Computed values

PBE0-D3(BJ) on r2SCAN+rVV10 geometries predicts that one H2 molecule in amorphous HfAl$_{2}$O$_{5}$ network (at one cell's bottleneck, in a ring of 3 Al, 2 Hf and 5 O atoms, centred 1.59 Å from the nearest atom of the undisturbed glass, closest contact H to O 1.93 Å) (remark: not checked against measurements; a learned potential made the glass; bonds of the glass change; for the intact gas, which may also react with the glass) has an activation energy of permeability (peak of the lowest-barrier path across the glass, gas-phase reference) of 1.76 eV and an overall diffusion barrier along the optimal minimum-energy path (MEP) through the glass, referenced to the lowest-energy site of 1.50 eV.
r2SCAN on r2SCAN+rVV10 geometries predicts that one Kr atom in amorphous TiSi$_{2}$O$_{6}$ network (at one cell's bottleneck, in a ring of 2 Ti, 4 Si and 6 O atoms, centred 1.86 Å from the nearest atom of the undisturbed glass, closest contact Kr to O 2.73 Å) (remark: not checked against measurements; a learned potential made the glass) has an activation energy of permeability (peak of the lowest-barrier path across the glass, gas-phase reference) of 2.29 eV and an overall diffusion barrier along the optimal minimum-energy path (MEP) through the glass, referenced to the lowest-energy site of 2.30 eV.
rev-vdW-DF2 on r2SCAN+rVV10 geometries predicts that one triplet O2 molecule in amorphous GeO2 (remark: not checked against measurements; a learned potential made the glass; the search can miss sites where the gas takes an electron or reacts; in some cells the barrier is only a lower bound for its path) has a median permeation barrier over 5 cells (highest point on the lowest-barrier path through the glass, relative to the free gas) of 0.56 eV and a median E$_{a}$ for diffusion (highest transition state on the easiest route through the glass vs. the most stable site, n = 5 cells) of 0.80 eV.
r2SCAN on r2SCAN+rVV10 geometries gives one Ar atom in amorphous Ta3N5 (remark: not checked against measurements; a learned potential made the glass; in some cells a lower path may be missing, or what the saddle joins is unconfirmed, or the barrier is only a lower bound for its path) a median permeation barrier over 5 cells (highest point on the lowest-barrier path through the glass, relative to the free gas) of 6.05 eV.
r2SCAN+rVV10 gives one He atom in glassy SiO_x at x = 1.5 (Si$_{44}$O$_{66}$ structural model) (at one cell's bottleneck, in a ring of 10 Si and 9 O atoms, centred 2.55 Å from the nearest atom of the undisturbed glass, closest contact He to O 2.58 Å) (remark: not checked against measurements; the glass is a bond-switching model) an activation energy of permeability (peak of the lowest-barrier path across the glass, gas-phase reference) of 0.04 eV, an overall diffusion barrier along the optimal minimum-energy path (MEP) through the glass, referenced to the lowest-energy site of 0.08 eV and a ZPE correction to the permeation barrier of 0.03 eV.
rev-vdW-DF2 on r2SCAN+rVV10 geometries gives one He atom in amorphous LaAlO$_{3}$ network (at one cell's bottleneck, in a ring of 2 Al, 2 La and 4 O atoms, centred 1.2 Å from the nearest atom of the undisturbed glass, closest contact He to O 2.18 Å) (remark: not checked against measurements; a learned potential made the glass; bonds of the glass change) an activation energy of permeability (peak of the lowest-barrier path across the glass, gas-phase reference) of 1.21 eV and an overall diffusion barrier along the optimal minimum-energy path (MEP) through the glass, referenced to the lowest-energy site of 0.95 eV.
rev-vdW-DF2 on r2SCAN+rVV10 geometries gives one CO2 molecule in amorphous GeSe2 (at one cell's bottleneck, centred 1.75 Å from the nearest atom of the undisturbed glass, closest contact C to Se 2.99 Å) (remark: not checked against measurements; a learned potential made the glass; counted from a lower form of the glass) an activation energy of permeability (peak of the lowest-barrier path across the glass, gas-phase reference) of 0.90 eV and an overall diffusion barrier along the optimal minimum-energy path (MEP) through the glass, referenced to the lowest-energy site of 1.28 eV.
r2SCAN+rVV10 gives one NO molecule in SiO$_{2}$ glass of ordinary density modelled by the bond-switching method (at one cell's bottleneck, in a ring of 7 Si and 7 O atoms, centred 2.37 Å from the nearest atom of the undisturbed glass, closest contact N to O 2.50 Å) (remark: not checked against measurements; the glass is a bond-switching model; the search can miss sites where the gas takes an electron or reacts; one of the path's saddles is unconfirmed, so the barrier may be too low) an activation energy of permeability (peak of the lowest-barrier path across the glass, gas-phase reference) of 0.27 eV, an overall diffusion barrier along the optimal minimum-energy path (MEP) through the glass, referenced to the lowest-energy site of 0.65 eV and a ZPE correction to the permeation barrier of 0.05 eV.
r2SCAN+rVV10 predicts that one N2 molecule in amorphous Y2Si2O7 (at one cell's bottleneck, in a ring of 2 Y, 3 Si and 5 O atoms, centred 1.74 Å from the nearest atom of the undisturbed glass, closest contact N to O 2.35 Å) (remark: not checked against measurements; a learned potential made the glass; bonds of the glass change; a lower path may be missing) has an activation energy of permeability (peak of the lowest-barrier path across the glass, gas-phase reference) of 3.77 eV, an overall diffusion barrier along the optimal minimum-energy path (MEP) through the glass, referenced to the lowest-energy site of 3.55 eV and a ZPE correction to the permeation barrier of 0.07 eV.
r2SCAN+rVV10 gives one H2 molecule in amorphous Y$_{2}$O$_{3}$ network (at one cell's bottleneck, in a ring of 3 Y and 3 O atoms, centred 1.68 Å from the nearest atom of the undisturbed glass, closest contact H to O 1.62 Å) (remark: not checked against measurements; a learned potential made the glass; bonds of the glass change; for the intact gas, which may also react with the glass; counted from a lower form of the glass; a lower path may be missing) an activation energy of permeability (peak of the lowest-barrier path across the glass, gas-phase reference) of 1.85 eV, an overall diffusion barrier along the optimal minimum-energy path (MEP) through the glass, referenced to the lowest-energy site of 1.84 eV and a ZPE correction to the permeation barrier of 0.21 eV.
PBE0-D3(BJ) on r2SCAN+rVV10 geometries gives one H2 molecule in amorphous ZrSiO$_{4}$ network (at one cell's bottleneck, in a ring of 3 Zr, 2 Si and 5 O atoms, centred 1.6 Å from the nearest atom of the undisturbed glass, closest contact H to O 1.98 Å) (remark: not checked against measurements; a learned potential made the glass; bonds of the glass change) an activation energy of permeability (peak of the lowest-barrier path across the glass, gas-phase reference) of 0.88 eV and an overall diffusion barrier along the optimal minimum-energy path (MEP) through the glass, referenced to the lowest-energy site of 1.04 eV.
r2SCAN+rVV10 gives one Ne atom in amorphous SnO$_{2}$ network (at one cell's bottleneck, in a ring of 4 Sn and 4 O atoms, centred 0.65 Å from the nearest atom of the undisturbed glass, closest contact Ne to O 2.18 Å) (remark: not checked against measurements; a learned potential made the glass; bonds of the glass change) an activation energy of permeability (peak of the lowest-barrier path across the glass, gas-phase reference) of 3.15 eV, an overall diffusion barrier along the optimal minimum-energy path (MEP) through the glass, referenced to the lowest-energy site of 2.49 eV and a ZPE correction to the permeation barrier of 0.04 eV.
PBE0-D3(BJ) on r2SCAN+rVV10 geometries gives one NH3 molecule in amorphous organosilica (SiCOH) with a quarter of its siloxane linkages replaced by Si-CH$_{2}$-Si (represented by Si$_{32}$C$_{16}$O$_{48}$H$_{32}$) (at one cell's bottleneck, in a ring of 10 Si, 3 C and 7 O atoms, centred 2.07 Å from the nearest atom of the undisturbed glass, closest contact H to O 1.94 Å) (remark: not checked against measurements; the glass is a bond-switching model) an activation energy of permeability (peak of the lowest-barrier path across the glass, gas-phase reference) of 0.29 eV and an overall diffusion barrier along the optimal minimum-energy path (MEP) through the glass, referenced to the lowest-energy site of 0.78 eV.
r2SCAN on r2SCAN+rVV10 geometries predicts that one He atom in amorphous MgAl$_{2}$O$_{4}$ network (at one cell's bottleneck, in a ring of 3 Al, 1 Mg and 4 O atoms, centred 1.68 Å from the nearest atom of the undisturbed glass, closest contact He to Al 1.93 Å) (remark: not checked against measurements; a learned potential made the glass) has an activation energy of permeability (peak of the lowest-barrier path across the glass, gas-phase reference) of 1.60 eV and an overall diffusion barrier along the optimal minimum-energy path (MEP) through the glass, referenced to the lowest-energy site of 1.27 eV.
rev-vdW-DF2 on r2SCAN+rVV10 geometries gives one NO molecule in a-SiO$_{2}$ with OH:Si = 1:6 (Si$_{36}$O$_{75}$H$_{6}$ cell) (at one cell's bottleneck, in a ring of 10 Si and 10 O atoms, centred 2.34 Å from the nearest atom of the undisturbed glass, closest contact N to O 2.51 Å) (remark: not checked against measurements; the glass is a bond-switching model; the search can miss sites where the gas takes an electron or reacts) an activation energy of permeability (peak of the lowest-barrier path across the glass, gas-phase reference) of 0.34 eV and an overall diffusion barrier along the optimal minimum-energy path (MEP) through the glass, referenced to the lowest-energy site of 0.65 eV.
PBE0-D3(BJ) on r2SCAN+rVV10 geometries gives one N2 molecule in amorphous InGaZnO$_{4}$ network (at one cell's bottleneck, in a ring of 4 In, 2 Zn and 6 O atoms, centred 1.84 Å from the nearest atom of the undisturbed glass, closest contact N to Zn 2.06 Å) (remark: not checked against measurements; a learned potential made the glass; bonds of the glass change; a lower path may be missing) an activation energy of permeability (peak of the lowest-barrier path across the glass, gas-phase reference) of 3.95 eV and an overall diffusion barrier along the optimal minimum-energy path (MEP) through the glass, referenced to the lowest-energy site of 2.70 eV.